Computed values

VW2 (space group I4/mmm) was studied in DFT (PBEsol), where its volume per atom equals 15 Å³ per atom.

Within MS-PBEl, NbVNi₂ (space group Imma) is found to have a volume per atom of 13 Å³ per atom.